Calculated properties

At the HSE06 level, a vacancy on the N sublattice complexed with a Hf dopant on an Al site in wurtzite aluminum nitride (space group P63mc, no. 186) (charge 0, spin 1, about Cs symmetry, nucleus: N with 4 Al at 1.87 to 1.92 Å, 3.63 Å from the atom with the most spin, mean of 2 alike) shows a principal component of A(¹⁴N) with the smallest absolute value of 7.97 MHz, a ¹⁴N A-tensor eigenvalue of intermediate magnitude of 8.00 MHz, a ¹⁴N hyperfine A-tensor eigenvalue with the largest absolute value of 11.7 MHz and a core-polarization contribution to the ¹⁴N isotropic hyperfine coupling constant of -1.01 MHz.